| Crystal | Symmetry | Case | Theory | Result |
|---|---|---|---|---|
| Mg₂Co₂Sn | P4/mbm | - | LDA | density of states N(E) averaged over approximately E_F ± 0.2 eV 0.739 states/eV per atom; spin polarization near the Fermi level 13.49 %; largest atomic spin magnetic moment 0.427 Bohr magnetons |
| Pt₃Se₄Te₂ | Cm | under 6 GPa | r²SCAN+rVV10 | density of states N(E) averaged over approximately E_F ± 0.2 eV 0.298 states/eV per atom |
| BaIrIn₂ | Cmcm | +0.5% isotropic strain within the (001) plane | GGA-PBEsol | density of states N(E) averaged over approximately E_F ± 0.2 eV 0.495 states/eV per atom; energy relative to the unstrained structure 0.108 meV atom⁻¹; average in-plane normal stress (+ tensile, − compressive) 0.229 GPa |
| Pt₂B | Pnnm | under 8 GPa | r²SCAN | density of states N(E) averaged over approximately E_F ± 0.2 eV 0.216 states/eV per atom |
| Y₄CuAuZn₂ | Pmm2 | using the Y₄CdAuZn₂ cell parameters | r²SCAN+rVV10 | density of states N(E) averaged over approximately E_F ± 0.2 eV 0.655 states/eV per atom |
| Sn₃S₂Te₄ | P3m1 | uniaxial strain ε = +3% along [112̄0] | r²SCAN+D3(BJ) | density of states N(E) averaged over approximately E_F ± 0.2 eV 0.201 states/eV per atom; uniaxial stress (tension positive) 1.674 GPa |
| Fe3Co3Pt4 | P3m1 | - | vdW-DF2 | density of states N(E) averaged over approximately E_F ± 0.2 eV 1.062 states/eV per atom; spin polarization near the Fermi level -40.47 %; largest atomic spin magnetic moment 2.709 Bohr magnetons |
| Y₃SiN | Pm3̄m | - | HSE | density of states N(E) averaged over approximately E_F ± 0.2 eV 0.439 states/eV per atom |
| dhcp aluminum | P6₃/mmc | +2.25% isotropic strain within the (0001) plane | MS2 | density of states N(E) averaged over approximately E_F ± 0.2 eV 0.392 states/eV per atom; mean Fermi velocity ⟨v_F⟩ 13.04 10⁵ m/s; energy relative to the unstrained structure 7.168 meV atom⁻¹; average in-plane normal stress (+ tensile, − compressive) 2.893 GPa |
| NbWAgCu | Pmm2 | - | LDA | density of states N(E) averaged over approximately E_F ± 0.2 eV 0.694 states/eV per atom; mean Fermi velocity ⟨v_F⟩ 4.262 10⁵ m/s |
| Mo2Co5Rh | Amm2 | +2% biaxial strain in the (010) plane | r²SCAN | density of states N(E) averaged over approximately E_F ± 0.2 eV 0.629 states/eV per atom; spin polarization near the Fermi level 17.11 %; largest atomic spin magnetic moment 1.036 Bohr magnetons |
| trigonal barium disilicide | P3̄m1 | +0.75% isotropic strain within the (112̄0) plane | r²SCAN+D3(BJ) | density of states N(E) averaged over approximately E_F ± 0.2 eV 0.276 states/eV per atom; mean Fermi velocity ⟨v_F⟩ 5.777 10⁵ m/s |